DFT results

Task: estimate the DFT (PBEsol) result for PdCuAgCo in P3m1 (+2.4% biaxial strain in the (0001) plane, other dimensions held).
Answer: mean NN distance 2.538 Å, distance from cobalt to the closest atom in its first coordination shell 2.448 Å and maximum first-shell bond length around cobalt 2.717 Å